First-principles data

According to MACE-MPA-0 (machine-learned potential), Nb2ZrSnO8 in I-42m, #121 (remark: doubtful: the cell and its end members may not have kept one structure) has an energy of mixing from NbZrO4 and NbSnO4 in the P-4m2 structure of -18.42 meV/atom.